Simulation summary

At the r2SCAN on r2SCAN+rVV10 geometries level, a surface Mo atom (bonded to 10 Mo, and to O of the adsorbate; 0.1 Å above the adsorbate-free surface's top heavy atom) beside intact adsorbed H2O on adsorbate-free Mo(110) (adsorbed at an areal density of 0.89/nm²) (remark: at best metastable, as a reacted form is lower) shows a Bader charge of Mo (ground state) of 0.17 e and a Bader charge of Mo (with the core hole, counting its charge) of -0.26 e.